Computed values

With LAK, we obtain for TaSiC2 (space group No. 156) (at 6 GPa) a calculated band gap of 0.0 eV.
Calculations on LiNbO3 (space group C2/m) (-0.5% biaxial strain in the (001) plane) with HSE06@PBE yield a calculated band gap of 5.5 eV. In the lab, unstrained LiNbO3 (R3c) shows an optical gap of 3.8 eV (single crystal, onset of fundamental absorption, approximate).
Calculations on GaAlAsSb (space group Pmm2) with r2SCAN yield a calculated band gap of 0.4 eV.
Calculations on Rb2TaNbO6 (space group Fm-3m) (at 2.5 GPa) with AM05 yield a calculated band gap of 1.7 eV.
With PBEsol+D3, we obtain for kyanite (Al2SiO5) (at 4.5 GPa) a calculated band gap of 5.9 eV. As measured, Al2SiO5 (kyanite, P-1) at ambient pressure has a band gap of 9.4 eV (300 K, normal-incidence specular reflectance).
With HSEsol, we obtain for SnO2 (space group No. 227) a calculated band gap of 3.4 eV. Experiment gives SnO2 (rutile, P42/mnm) a band gap of 3.5 eV.
With LDA, we obtain for Ti4W3IrSi8 (space group No. 6) a calculated band gap of 0.0 eV.
Calculations on GaBN2 (space group No. 187) with WC yield a calculated band gap of 1.3 eV.